Calculated properties

Mn2PtAl (I-4m2) / r²SCAN / G-modulus 68.3 GPa / Young's modulus of elasticity 175 GPa / ν 0.28 / density 9.61 g/cm^3 / bulk modulus under hydrostatic loading 135 GPa / universal anisotropic index 1.1
Cs2UIBr5 (I4mm) / r²SCAN+U / mn* parallel to the (001) plane 8.3 m₀ / electron effective mass along c 14 m₀
CsTlGeO4 (P2_1/m) / r²SCAN shifted to the HSE06 gap / zero-frequency electronic refractive index 1.88 / electronic part of the relative permittivity (εel) 3.53 / refractive index at 589 nm 1.95 / Δn (long-wavelength limit) 0.114 / birefringence at a wavelength of 589 nm 0.129 / Abbe value 14
Y3Mg3Pt2Al (P-62m) / r²SCAN / imaginary dielectric function ε2 (interband only) at 3 eV 8.9 / imaginary dielectric function ε2 (interband only) at 5 eV 6.3
Cs2AuBr7 (I4/mmm) / r²SCAN+rVV10 / theoretical direct gap Eg,dir with spin-orbit coupling included 1.33 eV
Ag3PuCl8 (C2/m) / r²SCAN+rVV10 / atomic volume 25.2 Å³/atom
CaMn2O4 (P2_1/m) / r²SCAN+U / electron density-of-states effective mass 5.2 m₀ / effective density of states for electrons at T = 300 K 3e+20 cm^-3 / energy separation to the next conduction band of the same spin 0.00 eV / effective hole mass 4.9 m₀ / hole DOS effective mass 9.5 m₀ / effective density of states in the valence band at 300 K 7.3e+20 cm^-3
Ca2Mn2Si4O11(OH)4·2H2O (C2) / r²SCAN+U shifted to the HSE06 gap / real part of the refractive index at 589 nm with the electric field 30° off the a axis 1.64 / nb(589 nm) 1.70 / refractive index at 29° from [001] at a wavelength of 589 nm 1.70 [experiment: Ca2Mn2(Si4O11(OH)2)(OH)2(H2O)2 (ruizite): refractive index = 1.715 (at 589 nm, middle principal value)]
Na3CuTi2S6 (C2/m) / r²SCAN / splitting of the top two valence bands 0.18 eV
Ru2TaIn (P4/mmm) / r²SCAN / shortest Ru–In distance 2.74 angstrom / shortest Ru–Ta distance 2.74 angstrom
K2Mg2Si2O7 (P-31m) / r²SCAN shifted to the HSE06 gap / direct absorption edge (α = 1 μm⁻¹) 7.19 eV / theoretical onset–gap separation (E_onset − E_gap) 0.13 eV / direct absorption edge (α = 10 μm⁻¹) 8.36 eV / 589 nm absorption coefficient due to k-conserving transitions 0.00 per μm / theoretical maximum power conversion efficiency of a 0.5 μm thick solar cell from direct absorption 0.0 %
La4Ir2Au (Pnma) / r²SCAN / heat of formation -0.82 eV per atom